- Zr3FeAl3Si2 (zirconium iron aluminum silicide) (P-62m, #189), (10-10) surface plane, film thickness 11.4 Å: DFT (r2SCAN) work function 3.59 eV
- LaRh2P2 (I4/mmm), (100) surface, 6.2 Å film: r2SCAN+SOC work function 4.07 eV